Simulation summary

[PBEsol] InGaAlSb3 (No. 8), (010) surface plane, thickness t = 13.3 Å: surface energy per unit area = 0.48 J m-2
[PBEsol] Bi2Sb2SeTe5 (Cm), (010) surface, 8.6 Å film: surface energy per unit area = 0.42 J m-2